DFT results

We ran r²SCAN ΔSCF on r²SCAN+rVV10 geometries on a W atom (in F5W; bonded to 5 F, and to Pt of the surface) of the adsorbed product of the step WF6 → WF5* + F* on bare Pt(111) (coverage 0.94 per nm²) (remark: its lab check passed, but had no case like this; the program warned about the relaxation's electronic state; its calibration, in a metal, may not carry over; the product may have lower forms; less sure for a transition metal in a compound) and found that its W 4f7/2 binding energy (referenced to the Fermi level, calibrated to one measured line) is 34.71 eV.
When a surface W atom (bonded to 10 W, and to Cl and W of the adsorbate; 0.1 Å above the adsorbate-free surface's top heavy atom; one of 4 alike) beside reacted WCl6 (split into Cl4W (on W) and 2 × Cl (on W)) on pristine tungsten (110) substrate (surface coverage 0.88 nm⁻²) is calculated with r²SCAN ΔSCF on r²SCAN+rVV10 geometries (remark: its lab check passed, but had no case like this; other products may be lower), the W 4f7/2 binding energy (referenced to the Fermi level, calibrated to one measured line) is 31.38 eV, the XPS chemical shift of W 4f7/2 from the substrate component is -0.01 eV, the initial-state contribution to the W 4f7/2 core-level shift relative to the substrate peak is 0.13 eV and the final-state (screening) contribution to the W 4f7/2 binding energy shift from the substrate line is -0.14 eV.
We ran PBEsol ΔSCF on r²SCAN geometries on an added W atom (bonded to 5 O at 1.88 to 2.53 Å and 1 W at 2.69 Å; 2.4 Å into the amorphous Al2O3 from the electrode's outer plane) at W on Al's site (2.4 Å into the amorphous Al2O3 from the electrode's outer plane) in a stack of amorphous Al2O3 between W(110) electrodes with 6.2 more O per nm² (remark: atoms' shifts narrowly missed their lab check; one small model of the interface; the stack has a lower, rebuilt form; includes a wider rearrangement of the stack; a final state screened by an electron from the metal, up to 1 eV under the poorly screened one) and found that its W 4f7/2 BE (vs. EF, calibrated to one measured line) is 32.49 eV, its ΔEB(W 4f) relative to the electrode-interior average without the defect is 1.34 eV, its W 4f binding energy shift due to initial-state effects, relative to the line averaged over the electrode interior before the defect is introduced is 1.55 eV and its W 4f final-state shift vs. the mean peak position in the electrode interior in the absence of the defect is -0.21 eV.
We ran PBEsol ΔSCF on r²SCAN+rVV10 geometries on a W atom (in Cl3OW; bonded to O and 3 Cl, and to O and Ir of the surface) of reacted WOCl4 (split into Cl3OW (on Ir and O) and Cl (on Ir)) on (2×2)-O_fcc/Ir(111) at θ_O = 0.25 (surface coverage 0.98 nm⁻²) (remark: its lab check passed, but had no case like this; its calibration, in a metal, may not carry over; other products may be lower; less sure for a transition metal in a compound) and found that its W 4f7/2 binding energy (referenced to the Fermi level, calibrated to one measured line) is 33.35 eV.
We ran r²SCAN ΔSCF on r²SCAN+rVV10 geometries on a W atom (in Cl4W; bonded to 4 Cl, and to 5 Co of the surface) of reacted WCl6 (split into Cl4W (on Co) and 2 × Cl (on Co)) on bare Co(0001) (coverage 1.19 per nm²) (remark: its lab check passed, but had no case like this; its calibration, in a metal, may not carry over; other products may be lower; about the mean of a spin-split line; less sure for a transition metal in a compound) and found that its W 4f7/2 binding energy (referenced to the Fermi level, calibrated to one measured line) is 31.83 eV.
When a W atom (bonded to 5 Cl, and to 2 Si and 2 Ti of the surface) of intact adsorbed WCl5 on bare C54-TiSi2(001) (coverage 0.64 per nm²) is calculated with r²SCAN ΔSCF on r²SCAN+rVV10 geometries (remark: its lab check passed, but had no case like this; the thin slab distorts; the surface is metastable, as it has a lower form; its calibration, in a metal, may not carry over; at best metastable, as a reacted form is lower; about the mean of a spin-split line; less sure for a transition metal in a compound), the W 4f7/2 binding energy (referenced to the Fermi level, calibrated to one measured line) is 31.77 eV.